Calculated properties

Crystal & Symmetry & System & Theory & Remark & Result \\
\hline
Ni vacancy on Ni/Si-terminated fluorite NiSi2(110) & - & ideal cut & r²SCAN & not checked against measurements; its lowest form is Si vacancy plus Si on Ni's site; a lower path may exist; this ideal face wouldn't be stable in equilibrium & Vineyard hopping prefactor ν, [$\bar{1}$10] direction 66 THz; magnitude of the imaginary frequency at the saddle point, along [$\bar{1}$10] 3.0 THz \\
ruthenium & P6$_3$/mmc & indium as a solute on the (0001) face, unreconstructed, with the B step (close-packed, with a triangular microfacet), on the vicinal (01-19) surface with terraces 10.5 Å wide on average, between A and B steps in turn, one In per 8.1 Å of step, relative to In in place of a top-layer Ru atom in the terrace's middle & RPBE on rescaled PBEsol geometries & not checked against measurements & site energy for substitution of a step-edge Ru atom -0.22 eV; site energy of the solute embedded in the lower terrace in place of a top-layer ruthenium atom at the step foot 1.50 eV; relative energy of the step-bound adatom configuration (additional Ru atom taken at the bulk energy per atom) 0.06 eV; site energy as a terrace adatom (extra Ru atom referenced to the bulk) 0.55 eV \\
a-InGaZnO (In:Ga:Zn = 2:1:1) & - & In atom (with a share of the trapped electrons; neighbours O at 2.11, 2.18, 2.20, 2.26 and 2.26 Å; nearest metal In at 2.87 Å; 1.86 Å from the defect) at an O vacancy (charge 0; the missing O was bonded to 3 In; nearest metals In at 1.7 Å, In at 1.9 Å, In at 2.3 Å, In at 3.1 Å and Ga at 3.3 Å) & r²SCAN & such values missed their lab check, which had only other elements; a learned potential made the glass & ¹¹⁵In C_Q -172 MHz; quadrupolar asymmetry parameter η$_Q$ 0.55 \\
gas-phase reaction NH3 + cyclo[NHSiH2NHSiH2] → NH2SiH2NHSiH2NH2 & - & second reactant: a molecular model of a silazane ring of two Si; surface modeled: silicon nitride & ωB97X-D3(BJ) & a structure keeps a stray imaginary mode & entropy of reaction at 298 K and 1 bar -111.2 J/(mol K); ZPE correction to ΔH$_{rxn}$ 6.9 kJ/mol \\
one rhodium atom replacing silicon in the outermost plane of the silicon-terminated (111) face of TiSi$_2$ in the C54 structure & - & axes a < b < c & RPBE on rescaled rev-vdW-DF2 geometries & the same calculation in rev-vdW-DF2 missed its lab check on pure metals; the clean surface is partly reconstructed & substitution energy of Rh for Si relative to bulk Rh and bulk Si 0.20 eV; solute segregation energy (zero at the corresponding site 4.4 Å deep, negative where this site is more stable) -0.19 eV \\
gaseous GeI2 & - & name: diiodogermylene & binary-encounter-Bethe (BEB) theory on Hartree-Fock orbitals with an ωB97M-V threshold & not checked against measurements & total electron-impact ionization cross section at 70 eV 14.0 Å²; total electron-impact ionization cross section at 100 eV 12.6 Å²; total electron-impact ionization cross section at 200 eV 9.00 Å²; total electron-impact ionization cross section at 500 eV 4.86 Å²; total electron-impact ionization cross section at 1000 eV 2.85 Å² \\
amorphous SiO2 with 4.1 OH per nm² & - & reaction O-H* + RuO4 → O-RuO3(OH)* at a full inhibitor layer of trimethoxy(phenyl)silane (bound by SiPh(OMe)3 + H* → SiC8H11O2* + CH4O; 2.1 per nm²), 1.45 nm² cell & rev-vdW-DF2//r2SCAN+rVV10 & not checked against measurements; one patch of a glass that a learned potential made; the slab has a lower form & ΔE‡ relative to the separated reactants 0.99 eV; activation barrier relative to the adsorbed state 1.40 eV; shift of the transition-state energy by the inhibitor, inhibited less uninhibited surface, each at its best site 0.28 eV; reaction energy from the separated reactants to the adsorbed products 0.84 eV \\
amorphous HfO2 with 6.7 OH per nm² & - & reaction O-H* + GeH4 → O-GeH3* + H2, 1.19 nm² cell, gas at 10 Pa & transition-state theory on HSE06-D3(BJ)//r2SCAN+rVV10 & r2SCAN+rVV10 missed its lab check on sticking probabilities; one patch of a glass that a learned potential made & log10 of the net rate per site in s⁻¹ at 150 °C, ignoring competing reactions -12.6; log10 of the net rate per site in s⁻¹ at 250 °C, ignoring competing reactions -10.1; log10 of the net rate per site in s⁻¹ at 350 °C, ignoring competing reactions -8.4; log10 of the net rate per site in s⁻¹ at 450 °C, ignoring competing reactions -7.1 \\
B2 nickel monoaluminide & - & Zn at the Al position (ZnAl) & PBEsol & not checked against measurements & Ω$_{rel}$ -0.5 Å3; slope of the defect formation energy versus biaxial strain in the (001) plane (tensile positive) 3 meV/%; dE_f/dε (uniaxial stress ∥ [100], tensile ε > 0) 1 meV/% \\
beta-silicon nitride & P6$_3$/m & Pd at the Si position (PdSi), net spin 1 μB at charge +1 and 2 μB at charge 0 & r²SCAN & the spin is unsure; such energies were too low in their lab check & vertical emission energy for radiative electron capture at charge state +1 4.37 eV; vertical photoionization energy for hole emission from charge state +1 0.62 eV \\
IGZO & P2/m & Co at the Ga position (CoGa), with its cations ordered, in its lowest form at each charge & HSE06 & the spin is unsure; the supercell may bias an open shell's anisotropy; not checked against measurements & change in formation energy per unit tensile biaxial strain in the (001) plane for charge state +1 with the Fermi level at the valence band maximum -3 meV/%; strain derivative of the defect formation energy under uniaxial tension along [100], charge state +1, Fermi level at the VBM -13 meV/% \\
isolated neutral Cu–Tc diatomic system & - & lowest electronic state found, spin-unrestricted & scalar-relativistic CCSD(T) & unlike r2SCAN's & N↑ − N↓ at 0.5 Å separation 0.00 \\